| Crystal | Symmetry | Theory | Result |
|---|---|---|---|
| Gd4N2Se2S | No. 12 | r2SCAN | Neel temperature 8.9 K; mean field temperature 14 K; Curie Weiss temperature -22 K |
| Ir2MgGe | No. 63 | r2SCAN | resistivity times mean free path along worst axis 21.4 ×10⁻¹⁶ Ω m² |
| RhNiCrMo | No. 47 | r2SCAN | volume 13 Å³/atom |
| C17H14N4OS | P-1 | r2SCAN+rVV10 | electrons per atom (filled shells, N 2p) 3.4; band centre from the valence band top (filled shells, N 2p) -4.37 eV; electrons per atom (filled shells, S 3p) 3.9; band centre from the valence band top (filled shells, S 3p) -3.03 eV |
| Ga2Ba5Sb | No. 140 | r2SCAN | magnetisation 0.081 T; spin polarisation at Fermi level 26 % |
| Dy3Ru2Ge3 | Cmcm | r2SCAN | states at the Fermi level per eV per atom of its element (Dy 5d) 0.41; states at the Fermi level per eV per atom of its element (Ru 4d) 0.52; states at the Fermi level per eV per atom of its element (Ge 4s) 0.020; states at the Fermi level per eV per atom of its element (Ge 4p) 0.19 |
| Ti2YKO6 | No. 15 | r2SCAN with spin–orbit coupling | valence spin splitting 0.00 meV; valence spin splitting coefficient α 0.00 eV Å; conduction spin splitting 0.00 meV; conduction spin splitting coefficient α 0.00 eV Å |
| ErPdZn | P-62m | r2SCAN | unscreened plasma energy of free electrons 3.97 eV; least unscreened plasma energy over polarisations 3.38 eV; lowest plasmon 12.93 eV; plasmonic quality −ε1/ε2 at 633 nm 0.67; sunlight absorbed by an opaque piece 35 %; daylight through a 10 nm film 38 % |